DFT results

| Formula | Symmetry | Method | net magnetic moment μ [μB per atom] |
|---|---|---|---|
| CdNaKO₂ | C2/c | DFT-r2SCAN | 0.00 |